## YScMn₂Ge₂C (Cm, monoclinic)
DFT-r2SCAN results
electrons per atom (filled shells, Y 4d): 2.1
electrons per atom (filled shells, Sc 3d): 1.8
band centre from the Fermi level (filled shells, Sc 3d): -2.40 eV
electrons per atom (filled shells, Mn 3d): 5.7
band centre from the Fermi level (filled shells, Mn 3d): -2.94 eV
electrons per atom (filled shells, Ge 4s): 1.4

## Cs3KAu2H6 (P-3m1)
r²SCAN+rVV10 results
electrons per atom (filled shells, Cs 5p): 6.0
band centre from the valence band top (filled shells, Cs 5p): -8.75 eV
electrons per atom (filled shells, K 3p): 6.0
band centre from the valence band top (filled shells, K 3p): -14.20 eV
electrons per atom (filled shells, Au 5d): 9.8
band centre from the valence band top (filled shells, Au 5d): -3.31 eV

## BaRh₂P₂ (C2/c, monoclinic)
DFT-r2SCAN results
electrons per atom (filled shells, Ba 5p): 6.0
band centre from the Fermi level (filled shells, Ba 5p): -13.60 eV
electrons per atom (filled shells, Rh 4d): 8.4
band centre from the Fermi level (filled shells, Rh 4d): -3.30 eV
electrons per atom (filled shells, P 3p): 3.7
band centre from the Fermi level (filled shells, P 3p): -4.33 eV

## Hf₄Al₃ (P6/mmm, hexagonal)
DFT-r2SCAN results
electrons per atom (filled shells, Hf 5d): 3.0
band centre from the Fermi level (filled shells, Hf 5d): -1.62 eV
electrons per atom (filled shells, Al 3p): 2.4
band centre from the Fermi level (filled shells, Al 3p): -3.16 eV

## Sr₂Fe₂Ge₂C (C2/m, monoclinic)
DFT-r2SCAN results
electrons per atom (filled shells, Fe 3d): 6.8
band centre from the Fermi level (filled shells, Fe 3d): -2.55 eV
electrons per atom (filled shells, Ge 4s): 1.6
band centre from the Fermi level (filled shells, Ge 4s): -8.55 eV
electrons per atom (filled shells, Ge 4p): 3.5
band centre from the Fermi level (filled shells, Ge 4p): -2.36 eV

## C4H18N2O9P2 (P-1)
r²SCAN+rVV10 results
electrons per atom (filled shells, O 2p): 5.0
band centre from the valence band top (filled shells, O 2p): -2.85 eV
electrons per atom (filled shells, N 2p): 3.9
band centre from the valence band top (filled shells, N 2p): -6.39 eV

## Mn4Sb3Te (P-6m2)
DFT-r2SCAN results
electrons per atom (filled shells, Te 5s): 1.9
band centre from the Fermi level (filled shells, Te 5s): -12.13 eV
electrons per atom (filled shells, Te 5p): 4.8
band centre from the Fermi level (filled shells, Te 5p): -3.72 eV

## Mg₅Ir₂AgIn₂ (P4/mbm, tetragonal)
DFT-r2SCAN results
electrons per atom (filled shells, Ir 5d): 8.6
band centre from the Fermi level (filled shells, Ir 5d): -2.56 eV
electrons per atom (filled shells, Ag 4d): 9.9
band centre from the Fermi level (filled shells, Ag 4d): -5.22 eV
electrons per atom (filled shells, In 5s): 1.5
band centre from the Fermi level (filled shells, In 5s): -6.06 eV

## Sr2CuAu4Sn3 (P-4m2)
DFT-r2SCAN results
electrons per atom (filled shells, Cu 3d): 9.8
band centre from the Fermi level (filled shells, Cu 3d): -2.26 eV
electrons per atom (filled shells, Au 5d): 9.7
band centre from the Fermi level (filled shells, Au 5d): -4.98 eV
electrons per atom (filled shells, Sn 5s): 1.6
band centre from the Fermi level (filled shells, Sn 5s): -7.60 eV

## Ba₂PdBi₂ (C2/m, monoclinic)
r²SCAN+rVV10 results
electrons per atom (filled shells, Bi 6p): 4.2
band centre from the Fermi level (filled shells, Bi 6p): -2.30 eV

## CaSnWO₆ (P3̄1c, trigonal)
DFT-r2SCAN results
electrons per atom (filled shells, O 2p): 5.0
band centre from the valence band top (filled shells, O 2p): -1.92 eV

## Co₃Cr₄(PO₄)₆ (P1̄, triclinic)
r²SCAN+U results
electrons per atom (filled shells, O 2p): 5.1
band centre from the valence band top (filled shells, O 2p): -3.90 eV